First-principles data

Calculations on rhombohedral Ag2IrI6 (silver iridium iodide) (space group R-3) with BEEF-vdW yield an E$_{form}$ of -0.35 eV atom⁻¹. Calculations on La$_{5}$Cu$_{4}$Al (space group P4/mmm, #123) with r²SCAN yield an E$_{form}$ of -0.17 eV atom⁻¹.